crystal & space group & case & functional & theoretical band gap [eV] & experiment \\
\hline
PbSi$_{15}$F$_{64}$ & P$\bar{4}$3m & - & rev-vdW-DF2 & 3.40 & - \\
Sr3Al2O6 & C2/c & - & DFT (r2SCAN) & 4.02 & Sr3Al2O6 (Pa-3): band gap = 6.3 eV \\
Ti$_{2}$NbCo$_{3}$ & Imma & - & DFT (r2SCAN) & 0.00 & - \\
InGaO$_{3}$ & R$\bar{3}$ & - & DFT (r2SCAN) & 2.43 & InGaO3 (β-Ga2O3 type, C2/m): band gap = 3.3 eV (approximate) \\
SrMg$_{9}$Au$_{2}$ & I4$_{1}$/amd & - & hybrid DFT (HSE06) & 0.00 & - \\
Ag$_{16}$Hg$_{8}$Sn$_{7}$WSe$_{8}$S$_{24}$ & Cm & - & hybrid DFT (HSE06) & 0.00 & - \\
MAX-phase V$_{2}$GeC & - & - & DFT (r2SCAN) & 0.00 & band gap = 0 eV (MAX phase, a metal, no gap) \\
La$_{8}$Si$_{8}$CO$_{28}$ & P1 & nonmagnetic calculation & DFT (r2SCAN) & 2.21 & - \\
CdBeTe$_{2}$ & I$\bar{4}$2d & - & HSE06+D3 & 2.64 & - \\
NaSrSnNbO6 & F-43m & - & hybrid DFT (HSE06) & 5.06 & - \\
Sr$_{3}$B$_{2}$S$_{6}$ & R$\bar{3}$c & - & hybrid DFT (HSE06) & 3.65 & - \\
B20 CoSi & P2$_{1}$3 & nonmagnetic calculation & DFT (r2SCAN) & 0.00 & - \\
In$_{2}$GeTe & I$\bar{4}$2d & - & G0W0 with spin-orbit coupling & 0.28 & - \\
RbBa7Ru16O48 & P-31m & - & hybrid DFT (HSE06) & 0.00 & - \\
CaPt & R$\bar{3}$m & - & r2SCAN+rVV10 & 0.00 & - \\
CaCd24Be7O32 & Cm & - & hybrid DFT (HSE06) & 1.89 & - \\